DFT results

GeLiZn (P-6m2) was studied in r²SCAN, where its calculated E_gap equals 0.00 eV.
CuGa5Ti6 (Cmmm) was studied in r²SCAN, where its calculated E_gap equals 0.00 eV.
NbO6RbU (Imma) was studied in r2SCAN with spin–orbit coupling, where its spin-orbit-induced spin splitting in the valence band equals 0.00 meV, its VB spin-splitting coefficient α equals 0.00 eV Å, its spin-orbit-induced spin splitting in the conduction band equals 0.00 meV and its spin-splitting parameter α of the conduction band equals 0.00 eV Å.
K5BiO5 (C2/c) was studied in r²SCAN, where its principal EFG component Vzz at the Bi site equals -7.74 ×10²¹ V/m², its electric field gradient asymmetry η at the bismuth nucleus equals 0.65, its Bi quadrupolar coupling constant CQ (absolute value) equals 79.0 MHz and its highest Bi NQR frequency equals 12.7 MHz.
CrO6V2 (P-1) was studied in r2SCAN+U shifted to the HSE06 gap, where its calculated optical absorption onset relative to Eg equals 0.03 eV, its absorption threshold for vertical transitions at α = 10 μm⁻¹ equals 3.15 eV, its coefficient of direct absorption for 589 nm light equals 0.00 per μm and its η_max of an ideal 0.5 μm thick solar cell (direct transitions only) equals 11.6 %.
Within r²SCAN, Y2Pd3AgSi4 (P-4m2) is found to have a nearest-neighbour bond length d(Pd–Si) of 2.39 Å, a nearest-neighbour bond length d(Ag–Si) of 2.52 Å and a nearest-neighbour bond length d(Y–Si) of 3.15 Å.
Within r²SCAN, Ni2MnAl (P4/mmm) is found to have a Ni-3d N(EF) per eV per Ni atom of 0.32, a Mn-3d N(EF) per eV per Mn atom of 0.20 and an Al-3p N(EF) per eV per Al atom of 0.25.
H5IrNa2 (Pnma) was studied in r²SCAN, where its mean net atomic charge of Na from Bader analysis equals 0.86 e, its mean net atomic charge of Ir from Bader analysis equals 0.09 e and its mean net atomic charge of H from Bader analysis equals -0.36 e.
Within r²SCAN, K3O6PdSr2 (C2/m) is found to have a cell volume per atom of 16.1 Å3/atom.
Within r2SCAN+rVV10, C12H10Br4 (P-1) is found to have a hole effective mass along a of 1.5 m₀ and a hole mass along an axis tilted 13° from [01−1] of 12 m₀.
C9H16O5Si2 (C2/c) was studied in r2SCAN+rVV10, where its ΔEf equals -0.58 eV atom⁻¹.
Within r²SCAN, CuFePt2 (R-3m) is found to have an ε2 at 0.5 eV excluding the intraband (Drude) term of 69, an ε2 at 0.75 eV excluding the intraband (Drude) term of 45, an ε2 at 1 eV excluding the intraband (Drude) term of 30, an ε2 at 1.25 eV excluding the intraband (Drude) term of 29, an ε2 at 1.5 eV excluding the intraband (Drude) term of 26 and an ε2 at 2 eV excluding the intraband (Drude) term of 18.